## Tl₂MoBr₆ (space group C2/m)
r²SCAN+U results
ΔHf: -0.8 eV/atom

## VSiB (space group Cmcm)
PBE results
ΔHf: -0.6 eV/atom

## TaMn₄Ni (space group P4/mmm)
r²SCAN results
ΔHf: -0.1 eV/atom

## CsRb₂F₆ (space group C2/m)
PBE0 results
ΔHf: -1.9 eV/atom

## KCoMn₂S₄ (space group P2/c)
r²SCAN results
ΔHf: -1.0 eV/atom

## Pb2MgTeO6 (space group R-3)
HSE06 results
ΔHf: -1.4 eV/atom

## LiBa₂In (space group Fm3̄m)
r²SCAN results
ΔHf: -0.3 eV/atom

## TlLaOSe (space group R3̄m)
r²SCAN results
ΔHf: -2.3 eV/atom

## Sc₂ZnAl₃ (space group P6₃/mmc)
r²SCAN results
ΔHf: -0.5 eV/atom

## Cm₂RuSi₃ (space group Fmmm)
r²SCAN results
ΔHf: -0.7 eV/atom

## ZrNb2NiB4 (space group Pmmm)
r²SCAN results
ΔHf: -0.8 eV/atom

## nitronium nitrate (N₂O₅)
r²SCAN+rVV10 results
ΔHf: -0.2 eV/atom
experimental value: formation enthalpy -41.9 kJ/mol (solid, 298 K)

## Fe₂OCl₄ (space group C2/m)
r²SCAN+rVV10 results
ΔHf: -1.3 eV/atom

## Bi₂HgTe₄ (space group P6₃mc)
r²SCAN+rVV10 results
ΔHf: -0.2 eV/atom

## ordered Ba₀.₂Sr₀.₈S (space group Immm)
r²SCANh results
ΔHf: -2.5 eV/atom

## Na2CdGeO4 (space group Pmn21)
r²SCAN results
ΔHf: -1.8 eV/atom